{"compound": "Cd5ZnSe3STe2", "space_group": "Cm", "method": "DFT-r2SCAN", "mh* (harmonic average over directions) [m_e]": 0.282, "maximum phonon frequency at Γ (simulation cell) [cm-1]": 259.2, "excess enthalpy over a mechanical mixture of Cm Cd5ZnSe4Te2 and Cm Cd5ZnS4Te2 [meV/atom]": 1.164}
{"compound": "Cs2AuI", "space_group": "Cmcm", "method": "DFT-PBEsol", "mh* (harmonic average over directions) [m_e]": 0.523, "GH [GPa]": 5.36, "Hill-averaged Young's modulus [GPa]": 13.49, "Voigt-Reuss-Hill Poisson ratio ν_VRH": 0.258, "aggregate compressional wave velocity VP [km s⁻¹]": 1.774}
{"compound": "CaAl2SnO6", "space_group": "#146", "method": "DFT-r2SCAN", "remark": "doubtful", "mh* (harmonic average over directions) [m_e]": 2.643}
{"compound": "LaNiSb", "space_group": "F-43m", "method": "DFT-PBEsol", "mh* (harmonic average over directions) [m_e]": 0.261, "GH [GPa]": 41.74, "Hill-averaged Young's modulus [GPa]": 108.3, "elastic stiffness constant C11 [GPa]": 197.4, "elastic stiffness constant C12 [GPa]": 35.08}
{"compound": "InSnCrF6", "space_group": "P3", "method": "r2SCAN+rVV10", "remark": "doubtful", "mh* (harmonic average over directions) [m_e]": 3.461, "GH [GPa]": 13.48, "Hill-averaged Young's modulus [GPa]": 34.18, "elastic stiffness constant C11 [GPa]": 63.14, "elastic stiffness constant C12 [GPa]": 38.19, "elastic stiffness constant C13 [GPa]": 12.99}
{"compound": "K2HSeI", "space_group": "#11", "method": "DFT-r2SCAN", "mh* (harmonic average over directions) [m_e]": 1.578, "maximum phonon frequency at Γ (simulation cell) [cm-1]": 2362}
{"compound": "Zn2As3Br", "space_group": "#15", "method": "DFT (LDA)", "mh* (harmonic average over directions) [m_e]": 0.541, "GH [GPa]": 29.70, "Hill-averaged Young's modulus [GPa]": 76.13, "Voigt-Reuss-Hill Poisson ratio ν_VRH": 0.282, "aggregate compressional wave velocity VP [km s⁻¹]": 4.146}
{"compound": "Fr2CsRbPt2H4", "space_group": "#38", "method": "DFT-r2SCAN", "remark": "doubtful", "mh* (harmonic average over directions) [m_e]": 1.183}